We ran PBEsol on Cs2RbI3 [Immm] and found that its volume is 53.4 Å³ per atom. When FeNbGe2 [P4/nmm] is calculated with PET-OMat-S (machine-learned potential) (remark: without LO-TO splitting), the top optical phonon is 251 cm⁻¹. We ran BEEF-vdW on TaSi3Ge4 [P-43m] and found that its volume is 23.5 Å³ per atom. We ran vdW-DF3-opt1 on the Ti4NO(110) surface [I41md] (12.3 Å film) (remark: doubtful: the cells may differ in a second way, such as a distortion that only some of them made, so their differences needn't come from the stated change) and found that its work function is 3.58 eV. When Co7PdMn4Ga4 [Amm2] (middle pair) is calculated with PBEsol, the shortest distance between the two Pd atoms is 4.024 Å. When the YRuRhSn(110) surface [F-43m] (6.9 Å film) is calculated with PBEsol, the surface energy is 1.53 J/m². When the (11-20) surface of TaNbN2 [P-6m2] (8.8 Å film) is calculated with vdW-DF-cx (remark: doubtful: it includes the strain energy of another functional's geometry), the surface energy is 3.63 J/m². When a neutral H interstitial in Ba2Pt6SnGe [C2/m] (30-atom cell) is calculated with AM05, the density of states within about 0.4 eV of the Fermi level is 0.350 states/eV per atom. When the (110) surface of Ir4PtAl5 [P4/mmm] (8.3 Å film) is calculated with LDA, the density of states within about 0.2 eV of the Fermi level is 0.509 states/eV per atom. We ran r2SCAN on the (100) surface of ScFeC2 [P4/nmm] (9.9 Å film) and found that its work function is 3.59 eV. We ran PBEsol on AuAsTe [P-1] and found that its energy of formation is 0.01 eV per atom. When Sr2CdO3 [Immm] is calculated with PBEsol, the theoretical widest gap near the Fermi level is 1.891 eV and the theoretical gap between filled and empty levels is 1.891 eV.